First-principles data

At the a collision-limit estimate on ωB97M(2)//PBE0-D3(BJ) level, the gas-phase reaction SbMe2(tBu) → SbMe2 + tBu (remark: not checked against measurements) shows a log10 of an upper bound on the high-pressure rate constant in s⁻¹ (200 °C) of -4.7, a log10 of an upper bound on the high-pressure rate constant in s⁻¹ (300 °C) of -0.5 and a log10 of an upper bound on the high-pressure rate constant in s⁻¹ (400 °C) of 2.5.
At the a collision-limit estimate on ωB97M(2)//PBE0-D3(BJ) level, the gas-phase reaction GeCl(OiPr)3 → GeCl(OiPr)2 + OiPr (remark: not checked against measurements) shows a log10 of an upper bound on the high-pressure rate constant in s⁻¹ (200 °C) of -22.1, a log10 of an upper bound on the high-pressure rate constant in s⁻¹ (300 °C) of -14.6 and a log10 of an upper bound on the high-pressure rate constant in s⁻¹ (400 °C) of -9.3.
According to a collision-limit estimate on ωB97M-V//PBE0-D3(BJ), the gas-phase reaction Ti(C5Me5)Br3 → Ti(C5Me5)Br2 + Br (remark: not checked against measurements; the functionals disagree widely) has a log10 of an upper bound on the high-pressure rate constant in s⁻¹ (200 °C) of -12.8, a log10 of an upper bound on the high-pressure rate constant in s⁻¹ (300 °C) of -7.6 and a log10 of an upper bound on the high-pressure rate constant in s⁻¹ (400 °C) of -4.0.
According to a collision-limit estimate on r2SCAN-D4//PBE0-D3(BJ), the gas-phase reaction Ni(CO)3(PEt3) → Ni(CO)3 + PEt3 (remark: not checked against measurements) has a log10 of an upper bound on the high-pressure rate constant in s⁻¹ (200 °C) of 0.8, a log10 of an upper bound on the high-pressure rate constant in s⁻¹ (300 °C) of 4.1 and a log10 of an upper bound on the high-pressure rate constant in s⁻¹ (400 °C) of 6.4.
At the a collision-limit estimate on PBE0-D3(BJ) level, the gas-phase reaction MgCp(SiH3) → MgCp + SiH3 (remark: not checked against measurements) shows a log10 of an upper bound on the high-pressure rate constant in s⁻¹ (200 °C) of -9.4, a log10 of an upper bound on the high-pressure rate constant in s⁻¹ (300 °C) of -4.6 and a log10 of an upper bound on the high-pressure rate constant in s⁻¹ (400 °C) of -1.2.
At the a collision-limit estimate on r2SCAN-D4//PBE0-D3(BJ) level, the gas-phase reaction RuCpCl(CO)2 → RuCp(CO)2 + Cl (remark: not checked against measurements) shows a log10 of an upper bound on the high-pressure rate constant in s⁻¹ (200 °C) of -18.6, a log10 of an upper bound on the high-pressure rate constant in s⁻¹ (300 °C) of -12.3 and a log10 of an upper bound on the high-pressure rate constant in s⁻¹ (400 °C) of -8.0.
According to a collision-limit estimate on r2SCAN-D4//PBE0-D3(BJ), the gas-phase reaction InCl2(acac) → InCl2 + acac (acac: acetylacetonato) (remark: not checked against measurements) has a log10 of an upper bound on the high-pressure rate constant in s⁻¹ (200 °C) of -18.1, a log10 of an upper bound on the high-pressure rate constant in s⁻¹ (300 °C) of -11.3 and a log10 of an upper bound on the high-pressure rate constant in s⁻¹ (400 °C) of -6.5.
According to a collision-limit estimate on ωB97M-V//PBE0-D3(BJ), the gas-phase reaction Ti(OEt)4 → Ti(OEt)3 + OEt (remark: not checked against measurements; unsure, as CCSD(T) disagrees) has a log10 of an upper bound on the high-pressure rate constant in s⁻¹ (200 °C) of -20.4, a log10 of an upper bound on the high-pressure rate constant in s⁻¹ (300 °C) of -13.1 and a log10 of an upper bound on the high-pressure rate constant in s⁻¹ (400 °C) of -7.9.